Computed values

compound  space group  method  ħω_p (intraband, unscreened) [eV]  lowest unscreened intraband plasma energy over electric-field directions [eV]  plasmonic figure of merit −ε′/ε″ at 633 nm  percentage of solar radiation absorbed by an opaque slab [%]  T_vis of a 10 nm film [%]  width of the energy range where the principal components of Re ε differ in sign [eV]
Au6Zn5Al  C2/m  r²SCAN  8.54  8.21  0.70  21  20  0.00